Calculated properties

crystal & symmetry & system & functional & remark & principal ¹⁷⁷Hf hyperfine value (smallest in size) [MHz] & principal ¹⁷⁷Hf hyperfine value (middle in size) [MHz] & principal ¹⁷⁷Hf hyperfine value (largest in size) [MHz] \\
\hline
baddeleyite-type hafnium oxide & - & complex of a carbon-for-oxygen substitution and an yttrium-for-hafnium substitution, charge 0, spin 1/2, on the O site with 3 Hf at a mean 2.08 Å, about C1 symmetry, nucleus: Hf with 7 O at 2.05 to 2.22 Å, 3.09 Å from the atom with the most spin & hybrid DFT (HSE06) & the isotropic part lacks core polarization & 11.1 & 11.4 & 13.7 \\
HfZrO4 & Pc & Sr on Hf's site next to W on Hf's site, polar orthorhombic phase, Hf and Zr in alternate (001) planes, charge -2, spin 1, about C1 symmetry, nucleus: Hf with 7 O at 2.04 to 2.25 Å, 3.49 Å from the atom with the most spin & hybrid DFT (HSE06) & hardly checked against measurements for such a metal; the isotropic part lacks core polarization & 6.29 & 6.59 & 7.49 \\